Simulation summary

Task: estimate the r²SCAN+rVV10 result for CaSnO₃ perovskite (space group 62 (Pnma), zero applied stress, pseudo-cubic basis with c ≥ b ≥ a) (remark: not checked against measurements).
Answer: avg. ∠M–X–M (X = anion linking MX₆ octahedra) 146.2 degrees and largest departure of a unit-cell angle from 90° 1.8 degrees

Q: What does r²SCAN-D4//PBE0-D3(BJ) give for the gas-phase reaction AlMe2(hfac) → AlMe2 + hfac (hfac: hexafluoroacetylacetonato) (remark: not checked against measurements)?
A: The BDE_298 is 571.6 kJ mol⁻¹.

Task: estimate the PBE0-D3(BJ) result for the gas-phase reaction Ni(PMe3)3 → Ni(PMe3)2 + PMe3.
Answer: Ni-L bond length in the reactant (L = leaving ligand, bound through P) 2.112 Å, total Wiberg-Mayer bond order to the leaving ligand 0.51, relaxed bond force constant k_relaxed for the bond that dissociates 171 N/m, QTAIM charge of the leaving ligand in the reactant 0.03 e and De to unrelaxed fragments 186 kJ mol⁻¹

Task: estimate the HSE06 result for near-interface H interstitial in Al₂O₃/Si(001) (0.2 Å into the Si from interface 2, the lower (001) face of Si against Al2O3, bonded to 1 O at charge +1, bonded to 1 Si at charge -1) (remark: one site in one model; shallow levels aren't counted; its depth differs with its charge).
Answer: energetically favored charge state with EF at the VBM of silicon 1 e and thermodynamically stable charge state for EF at the Si CBM -1 e

Q: What does optB88-vdW//rev-vdW-DF2 give for the reaction MoOCl3(g) + Al(CH3)3(g) → Mo(s) + AlCl3(g) + CO(g) + 1/2 H2(g) + 2 CH4(g) (remark: this method missed its lab check, putting depositions too far uphill)?
A: The E_elec(products) − E_elec(reactants) is -1.72 eV, the Gibbs free energy of reaction at 200 °C and 1 bar partial pressure of each gas is -2.94 eV, the Gibbs free energy of reaction at 300 °C and 1 bar partial pressure of each gas is -3.17 eV and the Gibbs free energy of reaction at 400 °C and 1 bar partial pressure of each gas is -3.40 eV.

Task: estimate the HSE06 on r²SCAN geometries (VASP) result for Cu interstitial at the (111) CTB in InP (F4̄3m, No. 216) (rotation-type twin boundary, +1 charge state, with respect to its preferred bulk site on the energetically favored side of the polar interface) (remark: not checked against measurements; uncertain by about 0.005 eV from the potential step across the fault).
Answer: site energy at 1.3 Å from the fault center toward the cation face, next to 3 P 0.019 eV

Task: estimate the rev-vdW-DF2//r²SCAN+rVV10 result for tricarbonyl(trimethylenemethane)ruthenium adsorbed on a full inhibitor layer of aniline (bound by aniline → C6H6N* + H*; 1.4 per nm²), less one molecule per cell, on SiO₂ (amorphous, dried, strained exposed Si, 1.4 free OH/nm²) (in-plane cell area 1.45 nm²) (remark: not checked against measurements; one patch of a glass that a learned potential made; the slab has a lower form).
Answer: E_ads of the molecule (negative = bound) -0.57 eV

Task: estimate the LAK on r²SCAN geometries result for a Ga atom (bonded to 4 O; 2.75 Å from the defect) at an O vacancy holding one H (charge -1; as H on metal; the missing O was bonded to 3 In and 1 Ga; nearest metals In at 2.0 Å, Ga at 2.1 Å, In at 2.2 Å, In at 2.4 Å and Ga at 3.2 Å) in amorphous In-Ga-O with In:Ga = 1:1 (remark: such values missed their lab check; a learned potential made the glass; it may ionize in a larger cell; metals trap two of the electrons, and in HSE06 such forms are almost never as stable as charge +1).
Answer: gallium-71 quadrupolar coupling C_Q 8.1 MHz

Q: What does r²SCAN ΔSCF on r²SCAN+rVV10 geometries give for a surface O atom (bonded to H and 2 Al, and to Ti of the adsorbate; donating 2 H bonds to O; 0.1 Å above the adsorbate-free surface's top heavy atom) beside intact adsorbed Ti(OiPr)4 on hydroxylated α-Al₂O₃(0001) surface with 15.3 bridging OH groups per nm² (coverage 0.73 × 10¹⁴ cm⁻²) (remark: its lab check passed, but had no case like this)?
A: The O 1s BE (vs. E_vac of the adsorbate-free surface, one-point calibration to experiment) is 535.61 eV, the O 1s CLS relative to the substrate component is 1.37 eV, the initial-state component of the O 1s binding energy shift with respect to the substrate line is 1.07 eV and the O 1s final-state shift vs. the substrate line is 0.30 eV.

Task: estimate the rev-vdW-DF2 result for RuCp adsorbed on Ru(0001) precovered with 3.9 CN per nm² (slab cell with a surface area of 1.02 nm²) (remark: this method missed its lab check on clean surfaces).
Answer: E_f [reference phases: Ru(s), CH₄(g), H₂(g)] 4.59 eV and shift in adsorption energy vs. the clean surface (positive if weaker) -0.36 eV

Q: What does r²SCAN ΔSCF give for an O atom (neighbours Zn at 1.98 Å (which has 4 O), In at 2.08 Å (5 O), In at 2.13 Å (5 O), In at 2.54 Å (4 O); 3.09 Å from the defect) at an O vacancy (charge 0; the missing O was bonded to 3 In; nearest metals In at 1.9 Å, In at 2.0 Å, In at 2.1 Å, Zn at 2.9 Å and Ga at 3.4 Å) in a-InGaZnO₄ model prepared by cooling at 3 K/ps (remark: not checked against measurements; a learned potential made the glass)?
A: The core-electron binding energy shift ΔCEBE of O 1s from the O mean in the defect-free film is -0.41 eV.

Q: What does harmonic transition-state theory on rev-vdW-DF2 give for the reaction Si3H8* + Cl* → SiH3SiH2SiH2* + HCl* on Ni-terminated δ-Ni2Si(100) (axes b < a < c) (remark: this method missed its lab check on barriers; an adsorbate has partly split; only an estimate, as no saddle converged)?
A: The log₁₀(k1/s⁻¹), forward step, per site with θ = 1 for each adsorbed reactant, T = 200 °C is -0.1, the log₁₀(k1/s⁻¹), forward step, per site with θ = 1 for each adsorbed reactant, T = 300 °C is 2.2, the log₁₀(k1/s⁻¹), forward step, per site with θ = 1 for each adsorbed reactant, T = 400 °C is 3.9 and the log10 of the reverse rate coefficient in s⁻¹ per surface site at 300 °C, for unit coverages of the reacting species is 4.9.

Q: What does scalar-relativistic LDA give for a two-atom system of uncharged S and Rh in free space (lowest-energy spin-unrestricted solution found) (remark: unlike r2SCAN's)?
A: The N↑ − N↓ at 0.9 Å separation is 1, the N↑ − N↓ at 1.3 Å separation is 1, the N↑ − N↓ at 1.4 Å separation is 1, the N↑ − N↓ at 1.5 Å separation is 1 and the N↑ − N↓ at 1.6 Å separation is 1.

Q: What does rev-vdW-DF2//r²SCAN+rVV10 give for the reaction [C2H2N3]* + Hf(NMe2)4 → NMe2* + [C2H2N3]Hf(NMe2)3* (Hf(NMe2)4 = tetrakis(dimethylamido)hafnium) at a full inhibitor layer of 1,2,4-triazole (bound by triazole + OH* → C2H2N3* + H2O; 4.2 per nm²) on a-HfO₂ with a surface OH coverage of 6.7 per nm² (in-plane cell area 1.19 nm²) (remark: not checked against measurements; an unconfirmed saddle; one patch of a glass that a learned potential made)?
A: The ETS relative to the separated reactants is 0.14 eV and the reaction barrier from the adsorbed state is 1.26 eV.

Task: estimate the r²SCAN+rVV10 result for Zn/Ti co-substituted wurtzite GaN with cation-site fractions of 16.7% Zn and 16.7% Ti ((0001) film, in-plane biaxial strain +2%, a single quasi-random Ga₃₂Zn₈Ti₈N₄₈ configuration).
Answer: Ga effective coordination number 3.9, mean bond length at Ga sites 1.961 Å, Zn effective coordination number 3.9, mean bond length at Zn sites 2.044 Å, Ti effective coordination number 3.9 and mean bond length at Ti sites 1.938 Å

Task: estimate the scalar-relativistic r²SCAN result for a two-atom system of uncharged C and Ge in free space (lowest-energy spin-unrestricted solution found).
Answer: N↑ − N↓ at 0.4 Å separation 0.00, N↑ − N↓ at 0.45 Å separation 0.00, N↑ − N↓ at 0.5 Å separation 0.00, N↑ − N↓ at 0.6 Å separation 0.00, N↑ − N↓ at 0.7 Å separation 0.00 and N↑ − N↓ at 0.8 Å separation 0.00

Q: What does binary-encounter-Bethe (BEB) theory on Hartree-Fock orbitals with an ωB97M-V threshold give for gaseous Nb(NH2) (name: amidoniobium) (remark: not checked against measurements; Hartree-Fock's electronic state may differ from DFT's)?
A: The electron collisional ionisation rate coefficient in a Maxwellian plasma with kT_e = 2 eV is 1.6e-15 m³/s, the electron collisional ionisation rate coefficient in a Maxwellian plasma with kT_e = 3 eV is 7.1e-15 m³/s, the electron collisional ionisation rate coefficient in a Maxwellian plasma with kT_e = 5 eV is 2.8e-14 m³/s and the electron collisional ionisation rate coefficient in a Maxwellian plasma with kT_e = 10 eV is 9.4e-14 m³/s.

Q: What does HSE06 give for arsenic at the oxygen position in α-BeO (μi = μi(pure element) for every species) (remark: not checked against measurements)?
A: The formation energy with the Fermi level at midgap is 12.31 eV, the lowest-formation-energy charge state at midgap is -1 e, the E_f(q = +3, EF = E_VBM) is 3.75 eV, the E_f(q = +2, EF = E_VBM) is 5.94 eV, the E_f(q = +1, EF = E_VBM) is 8.83 eV and the E_f(q = 0, EF = E_VBM) is 12.46 eV.

Task: estimate the transition-state theory on RPBE with r²SCAN+rVV10's prefactor result for an indium adatom on copper (111) (remark: the same calculation in r2SCAN+rVV10 missed its lab check on barriers; only a scale, as the barrier is under 3 kT).
Answer: rate constant k_hop(25 °C) per path, easiest direction 3.6e+11 s⁻¹, rate constant k_hop(100 °C) per path, easiest direction 4.3e+11 s⁻¹, rate constant k_hop(250 °C) per path, easiest direction 5.1e+11 s⁻¹ and rate constant k_hop(400 °C) per path, easiest direction 5.7e+11 s⁻¹

Q: What does LC-ωPBE-D3(BJ)/SMD//B3LYP-D4 give for the aqueous cleavage of the Si-O bond of Si(OH)3-OSiH3 (a cluster model of SiO2) by HF (4 further explicit waters, etchant at 1 mol/L, associative path) (remark: this method missed its lab check)?
A: The free energy of the pre-reaction complex with respect to the isolated reactants at 25 °C is 25.1 kJ mol⁻¹, the free energy of the Si–F bond-forming transition state TS1 relative to the isolated reactants at 25 °C is 60.3 kJ mol⁻¹, the free energy of intermediate 1 (adduct) at 25 °C with respect to the separated reactants is 43.9 kJ mol⁻¹, the free energy of intermediate 2 (an adduct) with respect to the isolated reactants at 25 °C is 43.7 kJ mol⁻¹ and the Gibbs free energy of the product complex relative to the separated reactants at 25 °C is 19.3 kJ mol⁻¹.

Task: estimate the r²SCAN-D4//ωB97X-D3(BJ) result for gaseous NiOCl⁻ (triplet, anion of: chlorooxonickel) (remark: the singlet is spin-contaminated, so the true gap is probably about twice this).
Answer: singlet–triplet splitting ΔEST (singlet minus triplet, no ZPE) 0.43 eV

Q: What does r²SCAN give for migration of the hydrogen interstitial in HfN (Fm3̄m, No. 225) (highest-energy TS for 3D migration, H coordination: 2 Hf + 2 N)?
A: The H Bader charge is -0.48 e and the Bader atomic volume of hydrogen is 3.6 Å3.

Task: estimate the optB88-vdW//rev-vdW-DF2 result for *Co(PF₃)₂ → *Co(PF₃) + *PF₃ on the Si-terminated (111) facet of CoSi₂ (remark: this method puts whole depositions too far uphill).
Answer: surface reaction energy ΔE, each adsorbate in its own cell -0.70 eV

Task: estimate the ωB97M-V/SMD//B3LYP-D4 result for the aqueous oxidation of the Si-C bond of SiF3-CH3 (a cluster model of a low-k organosilicate) by H2O2 with F⁻ (microsolvated by 3 additional waters, 1 M etchant with its components preassociated, oxidation via a stepwise route) (remark: this method missed its lab check; probably too high, as this functional overestimates saddles with a long O-O bond).
Answer: in vacuo electronic energy contribution to the free energy of activation at 25 °C 149.8 kJ mol⁻¹, continuum solvation contribution to ΔG‡ at 25 °C -8.5 kJ mol⁻¹, ZPE part of the Gibbs barrier (25 °C) -4.8 kJ mol⁻¹, thermal enthalpy contribution to the Gibbs free energy of activation at 25 °C -4.3 kJ mol⁻¹ and ΔG‡ − ΔH‡ at 25 °C (entropic term, −TΔS‡) 10.0 kJ mol⁻¹

Q: What does r²SCAN-D4//ωB97X-D3(BJ) give for the gas-phase dissociative ionization e⁻ + Ti(OMe) → Ti + OCH3⁺ (rearranged) + 2 e⁻ (remark: not checked against measurements; a ground state's spin is unsure)?
A: The thermochemical threshold Eth(0 K) is 11.97 eV.

Q: What does ωB97M-V//r²SCAN+rVV10 give for S adsorbed on Si(100)-(2×1):H, one H per dimer atom (coverage of 0.85 × 10¹⁴ cm⁻²) (remark: not checked against measurements; a bond of the surface opens)?
A: The electronic adsorption energy ΔE_ads, exothermic negative is -4.44 eV.

Task: estimate the optB88-vdW//rev-vdW-DF2 result for TiHI₃* + H* → TiI₃* + H₂* on Al-terminated Al₃Ti(110) (remark: the same calculation in rev-vdW-DF2 missed its lab check; the saddle is only one stage's, and another may be higher; DFT didn't follow the whole path).
Answer: reaction barrier referenced to the separately adsorbed reactants 0.86 eV

Task: estimate the r²SCAN+rVV10 result for the band of the antisymmetric N-H stretch of NH2 bonded to Al (one mode per cell) at the reacting site after the step N-H* + Hf(NEtMe)4 → N-Hf(NEtMe)3* + HNEtMe on (NH₂ + H)/AlN(101̄0) at full coverage (one NH₂ atop each surface Al, one H atop each surface N) (0.9 nm² per periodic cell) (remark: noisy force constants; the product may have lower forms).
Answer: Cartesian force constant of the bonded pair projected onto the bond axis 41.6 eV/Å²

Task: estimate the harmonic transition-state theory on RPBE//rev-vdW-DF2 result for the reaction Ta(CH3O)N* → TaN* + CH3O* on N-terminated ε-TaN(10-11).
Answer: log10(kf/s⁻¹) at 200 °C -3.0, log10(kf/s⁻¹) at 300 °C -0.4, log10(kf/s⁻¹) at 400 °C 1.4 and log10 of the reverse rate coefficient in s⁻¹ per surface site at 300 °C, for unit coverages of the reacting species 5.3

Task: estimate the PBE0-D3(BJ)//ωB97X-D3(BJ) result for gaseous IrOCl (name: chlorooxoiridium) (remark: not checked against measurements; a ground state's spin is unsure).
Answer: adiabatic electron affinity Eea 2.66 eV and anion vertical detachment energy 2.79 eV

Q: What does r²SCAN-D4//ωB97X-D3(BJ) give for gaseous Mg(thd)⁻ (singlet, anion of: (2,2,6,6-tetramethyl-3,5-heptanedionato)magnesium)?
A: The triplet energy relative to the singlet (without ZPE) is 0.13 eV.

Task: estimate the r²SCAN+rVV10 result for the etch step (*N)3SiF + HCl(g) → (*N)2SiClF + *NH (HCl breaking the Si-N back bond) on amorphous Si₃N₄ surface terminated with 4.3 NH₂ and 4.3 NH per nm² (Si site, starting coordination 1 F (1.61 Å) + 3 N (1.74, 1.74, 1.75 Å), rupture of the 1.74 Å bond, lateral cell area 1.16 nm²) (remark: one patch of a glass that a learned potential made; one site of one small amorphous model; the saddle covers only a later part of the step; the surface is metastable, as it has a lower form).
Answer: transition-state shift in the cell's outward dipole moment, referenced to the surface before the step -0.49 e Å, q_Hirshfeld(reacting N, TS) -0.25 e, q_Hirshfeld(reacting Si, TS) 0.52 e, q_Hirshfeld(reacting Cl, TS) -0.28 e and q_Hirshfeld(reacting H, TS) 0.05 e